{"compound": "bare W(110)", "system": "reaction HfCl4 → HfCl3* + Cl* at a full inhibitor layer of acetylacetone (enol) (bound by Hacac → C5H7O2* + ½ H2; 2.7 per nm²), less one molecule per cell,, 1.48 nm² cell, gas at 10 Pa", "method": "transition-state theory on rev-vdW-DF2//r2SCAN+rVV10", "remark": "not checked against measurements; the product can fall back, so it assumes a further step that takes 1 s; with estimated vibrations", "log10 of the net rate per site in s⁻¹ at 150 °C, for this reaction in the absence of competing ones": -0.5, "log10 of the net rate per site in s⁻¹ at 250 °C, for this reaction in the absence of competing ones": -0.3, "log10 of the net rate per site in s⁻¹ at 350 °C, for this reaction in the absence of competing ones": -0.2}